Computed values

LAK on r2SCAN geometries gives a Ga atom (neighbours O at 1.79, 1.82, 1.89 and 1.90 Å; nearest metal Ga at 2.89 Å; 4.61 Å from the defect) at an O vacancy with two H 2.3 and 2.4 Å away (charge +1; as H2; the missing O was bonded to 3 Ga; the metals nearest to the vacant site are Ga at 1.7 Å, Ga at 2.6 Å, Ga at 2.8 Å, Ga at 2.9 Å and Ga at 3.4 Å) in amorphous Ga-Zn oxide (Ga:Zn = 5:1) (remark: not checked against measurements; a learned potential made the glass; the isotropic part lacks core polarization; this form is never the stable one in HSE06) an isotropic hyperfine coupling a_iso of gallium-69 of 21.9 MHz, a ⁶⁹Ga principal HFCC (smallest in magnitude) of 21.0 MHz, a principal ⁶⁹Ga hyperfine coupling constant of intermediate magnitude of 21.2 MHz and a ⁶⁹Ga hyperfine tensor eigenvalue of greatest magnitude of 23.5 MHz. HSE06 on r2SCAN geometries gives a Ga atom (neighbours O at 1.89, 1.96 and 2.20 Å; H at 1.79 Å; nearest metal Ga at 2.83 Å; 1.79 Å from the defect) with the most spin in its sphere at an O vacancy holding one H (charge 0; as H on metal; the missing O was bonded to 1 In, 1 Ga and 1 Zn; nearest metals In at 2.0 Å, Zn at 2.2 Å, Ga at 2.4 Å, Zn at 3.1 Å and Zn at 3.2 Å) in amorphous In-Ga-Zn oxide (In:Ga:Zn = 1:1:2) (remark: not checked against measurements; a learned potential made the glass; it may ionize in a larger cell; this method's Ga and In couplings were 30 to 70% too small in two measured radicals; the isotropic part lacks core polarization; this form is never the stable one in HSE06) an isotropic hyperfine coupling a_iso of gallium-69 of 3760 MHz, a ⁶⁹Ga principal HFCC (smallest in magnitude) of 3702 MHz, a principal ⁶⁹Ga hyperfine coupling constant of intermediate magnitude of 3710 MHz and a ⁶⁹Ga hyperfine tensor eigenvalue of greatest magnitude of 3867 MHz. DFT-r2SCAN predicts that a Ga atom (neighbours O at 1.83, 1.84 and 1.85 Å; H at 1.66 Å; nearest metal Ga at 3.05 Å; 1.66 Å from the defect) at an O vacancy holding one H (charge 0; as H on metal; the missing O was bonded to 3 Ga; nearest metals Ga at 1.6 Å, Ga at 2.0 Å, Ga at 2.1 Å, Zn at 3.2 Å and Zn at 3.3 Å) in non-crystalline Ga-Zn oxide of metal composition Ga:Zn = 1:1 (remark: not checked against measurements; a learned potential made the glass; it may ionize in a larger cell; this method's Ga and In couplings were 30 to 70% too small in two measured radicals; the isotropic part lacks core polarization; this form is never the stable one in HSE06) has an isotropic hyperfine coupling a_iso of gallium-69 of 628 MHz, a ⁶⁹Ga principal HFCC (smallest in magnitude) of 592 MHz, a principal ⁶⁹Ga hyperfine coupling constant of intermediate magnitude of 594 MHz and a ⁶⁹Ga hyperfine tensor eigenvalue of greatest magnitude of 698 MHz. LAK on r2SCAN geometries predicts that a Ga atom (neighbours O at 1.85, 1.94, 1.98 and 2.09 Å; H at 1.69 Å; nearest metal Zn at 2.82 Å; 1.69 Å from the defect) at an O vacancy holding one H (charge 0; as H on metal; the missing O was bonded to 2 In and 1 Zn; nearest metals Zn at 1.9 Å, In at 1.9 Å, In at 2.9 Å, In at 2.9 Å and Ga at 3.2 Å) in amorphous In-Ga-Zn-O (In:Ga:Zn = 4:2:3) (remark: not checked against measurements; a learned potential made the glass; the isotropic part lacks core polarization; this form is never the stable one in HSE06) has an isotropic hyperfine coupling a_iso of gallium-69 of 235 MHz, a ⁶⁹Ga principal HFCC (smallest in magnitude) of 220 MHz, a principal ⁶⁹Ga hyperfine coupling constant of intermediate magnitude of 220 MHz and a ⁶⁹Ga hyperfine tensor eigenvalue of greatest magnitude of 264 MHz. DFT-r2SCAN gives a Ga atom (neighbours O at 1.84, 1.84 and 1.90 Å; nearest metal Ga at 2.73 Å; 2.52 Å from the defect) with the most spin in its sphere at an O vacancy (charge +1; the missing O was bonded to 3 Ga; nearest metals Ga at 2.1 Å, Ga at 2.5 Å, Ga at 2.6 Å, Zn at 2.7 Å and Ga at 3.5 Å) in amorphous In-Ga-Zn-O (In:Ga:Zn = 1:3:2) (remark: not checked against measurements; a learned potential made the glass; this method's Ga and In couplings were 30 to 70% too small in two measured radicals; the isotropic part lacks core polarization; this form is never the stable one in HSE06) an isotropic hyperfine coupling a_iso of gallium-69 of 1953 MHz, a ⁶⁹Ga principal HFCC (smallest in magnitude) of 1886 MHz, a principal ⁶⁹Ga hyperfine coupling constant of intermediate magnitude of 1889 MHz and a ⁶⁹Ga hyperfine tensor eigenvalue of greatest magnitude of 2083 MHz.